monoclinic Sr3Au8Al3 [No. 12] was studied in DFT-r2SCAN, where its width of hyperbolic range equals 0.00 eV and its mean interband ε2 from 800 to 2500 nm equals 46.

tetragonal VNi4Pt3 [No. 139] was studied in DFT-r2SCAN, where its width of hyperbolic range equals 0.00 eV and its mean interband ε2 from 800 to 2500 nm equals 83.

tetragonal Y5Pd4Al [No. 123] was studied in DFT-r2SCAN, where its width of hyperbolic range equals 0.00 eV and its mean interband ε2 from 800 to 2500 nm equals 28.

tetragonal Ga4Sn [No. 139] was studied in DFT-r2SCAN, where its width of hyperbolic range equals 0.00 eV and its mean interband ε2 from 800 to 2500 nm equals 96.

Within DFT-r2SCAN, tetragonal PtAuGa4 [No. 123] is found to have a width of hyperbolic range of 0.00 eV and a mean interband ε2 from 800 to 2500 nm of 25.

orthorhombic SrAg2TeSe4 [No. 74] was studied in r²SCAN+rVV10, where its width of hyperbolic range equals 0.00 eV and its mean interband ε2 from 800 to 2500 nm equals 23.

orthorhombic Ca2NiZn [No. 38] was studied in DFT-r2SCAN, where its width of hyperbolic range equals 0.00 eV and its mean interband ε2 from 800 to 2500 nm equals 29.

Within DFT-r2SCAN, tetragonal CaRuPdSi2 [No. 119] is found to have a width of hyperbolic range of 0.00 eV and a mean interband ε2 from 800 to 2500 nm of 26.

Within DFT-r2SCAN, orthorhombic Ti6VRh5 [No. 65] is found to have a width of hyperbolic range of 0.00 eV and a mean interband ε2 from 800 to 2500 nm of 46.

tetragonal Ca2Pt4InSb3 [No. 115] was studied in DFT-r2SCAN, where its width of hyperbolic range equals 0.00 eV and its mean interband ε2 from 800 to 2500 nm equals 24.

Within DFT-r2SCAN, orthorhombic La3RhAu [No. 63] is found to have a width of hyperbolic range of 0.00 eV and a mean interband ε2 from 800 to 2500 nm of 43.

Within DFT-r2SCAN, tetragonal MnRh5Ir2 [No. 139] is found to have a width of hyperbolic range of 0.00 eV and a mean interband ε2 from 800 to 2500 nm of 108.

Within DFT-r2SCAN, tetragonal RhPt2Zn3 [No. 123] is found to have a width of hyperbolic range of 0.00 eV and a mean interband ε2 from 800 to 2500 nm of 33.

Within DFT-r2SCAN, Y3Mg3PdCuAl [P-6] is found to have a width of hyperbolic range of 0.00 eV and a mean interband ε2 from 800 to 2500 nm of 38.

Within DFT-r2SCAN, orthorhombic Nb14RuPd [No. 65] is found to have a width of hyperbolic range of 0.00 eV and a mean interband ε2 from 800 to 2500 nm of 63.

Within DFT-r2SCAN, orthorhombic BaNi2In5 [No. 71] is found to have a width of hyperbolic range of 0.00 eV and a mean interband ε2 from 800 to 2500 nm of 40.

Within DFT-r2SCAN, tetragonal YPdGa5 [No. 123] is found to have a width of hyperbolic range of 0.00 eV and a mean interband ε2 from 800 to 2500 nm of 30.

Within DFT-r2SCAN, monoclinic CaRuAl11 [No. 12] is found to have a width of hyperbolic range of 0.00 eV and a mean interband ε2 from 800 to 2500 nm of 68.

tetragonal Mg2Rh5GeSi2 [No. 127] was studied in DFT-r2SCAN, where its width of hyperbolic range equals 0.00 eV and its mean interband ε2 from 800 to 2500 nm equals 33.

tetragonal CaLaPd5Si2 [No. 123] was studied in DFT-r2SCAN, where its width of hyperbolic range equals 0.00 eV and its mean interband ε2 from 800 to 2500 nm equals 30.

triclinic Ag5Al4 [No. 2] was studied in DFT-r2SCAN, where its width of hyperbolic range equals 0.00 eV and its mean interband ε2 from 800 to 2500 nm equals 39.

ZrCu2Zn10 [Fmmm] was studied in DFT-r2SCAN, where its width of hyperbolic range equals 0.00 eV and its mean interband ε2 from 800 to 2500 nm equals 44.

Within DFT-r2SCAN, Zr9Ta4Pt [P63/mmc] is found to have a width of hyperbolic range of 0.00 eV and a mean interband ε2 from 800 to 2500 nm of 60.

monoclinic Pd5Bi2Sb2 [No. 12] was studied in DFT-r2SCAN, where its width of hyperbolic range equals 0.00 eV and its mean interband ε2 from 800 to 2500 nm equals 47.